First-principles data

compound & space group & case & method & remark & result & lab value \\
\hline
TbNa3Cl6 & P-3c1 & - & r2SCAN+rVV10 & 4f levels left out & calculated E$_g$ (direct) 5.84 eV & - \\
half-Heusler ThPtSn & - & (110) facet & r2SCAN+rVV10 & - & specific surface energy 1.63 J/m^2 & - \\
SnS, doped with 10^19.6 cm⁻³ Na, grown at 500 °C with anion share 0.8 & - & - & HSE (33% exact exchange) defect energies in mass action & - & log₁₀ of the valence-band hole concentration in cm⁻³ 19.60; log10 of the compensating charge density in cm⁻³ 15.73; μ − μ$_{sat}$ -0.0759 eV & - \\
YIr2Si2 & Pnma & no spin & r²SCAN & - & ρ 10.75 g/cc; E$_{coh}$ per atom 6.68 eV atom⁻¹; N(E$_F$) 0.407 per eV per atom & - \\
(⅓ ML As + ⅓ ML Cl + ⅓ ML F)/Ge(111) at strain ε = +3% & - & - & VASP (PBE) & - & E$_{graft}$ -0.265 eV per site & - \\
Zr$_2$Ni & Cmcm & - & r²SCAN & - & calculated band-gap energy 0.00 eV & Zr2Ni (I4/mcm): band gap = 0 eV (a metal, no gap) \\
CuKrI & P4/nmm & (102) surface & r2SCAN+D4 & - & specific surface energy 0.12 J/m^2 & - \\
Tb2YNi2 & C2/m & - & r²SCAN & - & ρ 7.74 g/cc; formation energy ΔE$_{cp}$ relative to the most competing phases 3 meV atom⁻¹; N(E$_F$) 0.77 per eV per atom & - \\
B(C(F)(C(F)(F)F)C(F)(F)F)(C(F)(F)C(F)(F)F)Cl, 100 °C & - & - & B3LYP-D3(BJ) & - & E$_{saddle}$ (oxide) 0.02 eV; reaction energy on oxide -0.84 eV & - \\
MgZnSnO$_4$ & Imma & - & r2SCAN+U, scaled to measurement & - & Mn²⁺ emission energy (r2SCAN+U) 2.57 eV & - \\
RaCu & R$\bar{3}$m & - & optB86b-vdW & - & interlayer sliding barrier 1.07 meV/Å²; interlayer sliding barrier (at the harder gap if there are two) 1.07 meV/Å² & - \\
ZrTaTe$_4$ & Cm & - & r2SCAN+rVV10 & the magnetic order is undecided & net magnetic moment μ 0.17 μB per atom & - \\
TaMoBeB & Amm2 & - & r²SCAN & - & net magnetic moment μ 0.00 μB per atom & - \\
HO–Si–O–Si–H dimers & - & - & Quantum ESPRESSO (PBE, equivalent core) & - & ΔBE(O 1s) 0.36 eV; Si 2p core-level shift of the left atom 1.85 eV; 2p core-level shift (CLS) of the right-hand silicon atom 1.23 eV & - \\
ordered Ba$_{0.5}$Sr$_{0.5}$HfO$_{3}$ & I$\bar{4}$2m & - & r²SCAN & - & ρ 7.96 g/cc; E$_{coh}$ per atom 7.00 eV atom⁻¹ & - \\
ZnP$_2$H$_2$ & P1 & - & r²SCAN & - & ρ 2.86 g/cc; formation energy ΔE$_{cp}$ relative to the most competing phases 52 meV atom⁻¹; E$_{coh}$ per atom 2.73 eV atom⁻¹ & - \\
ThRuGe2 & Pnma & (101) surface & RPBE & - & RPBE-calculated carbon adsorption energy ΔE_C* 2.13 eV & - \\
NV⁻ defect in diamond containing 2.45% carbon-13 and strained by (+0.6, +0.6, 0)% & - & - & r2SCAN hyperfine tensors & - & nuclear-spin quantum memories per color center 0.986 & - \\
ThV$_2$Si$_2$ & I4/mmm & - & r²SCAN & - & largest atom-resolved magnetic moment 1.21 Bohr magnetons; saturation magnetisation μ_0M_s 0.00 T; absolute value of the spin polarization at E$_F$ 0.0 %; energy advantage of parallel spin alignment over the best alternative arrangement -23.6 meV per magnetic atom & - \\
Ru$_2$GaGe & Fm$\bar{3}$m & (110) facet & RPBE & on (110), nearest to Ru & RPBE energy barrier for dissociative chemisorption of H$_2$(g) 0.08 eV; RPBE activation energy for H$_2$* dissociation 0.04 eV; RPBE energy of the H$_2$ dissociation transition state relative to the gas-phase molecule and clean surface -0.34 eV; dissociative chemisorption energy of H$_2$ with fragments on neighbouring sites at the RPBE level -0.41 eV & - \\
4H polytype of SiC containing 10^17.8 Al dopant atoms/cm³ after 1600 °C growth in a 10^−1 bar hydrogen ambient with anion share 1 followed by annealing at 1200 °C & - & - & HSE06 defect energies in mass action & hydrogen from H2 or its compound with the anion, whichever gives it the lower chemical potential & log₁₀ of the valence-band hole concentration in cm⁻³ 16.91; μ − μ$_{sat}$ -1.17 eV & - \\
Co$_2$NiGa$_3$ & P2$_1$/m & - & r²SCAN & - & formation energy ΔE$_{cp}$ relative to the most competing phases 24 meV atom⁻¹; N(E$_F$) 0.29 per eV per atom & - \\
D022 VNi$_3$ & - & (110) facet, spin polarization neglected & GGA-PBE & - & specific surface energy 2.67 J/m^2 & - \\
K$_8$Nb$_2$O$_9$ & P$\bar{1}$ & - & r²SCAN & - & net magnetic moment μ 0.00 μB per atom & - \\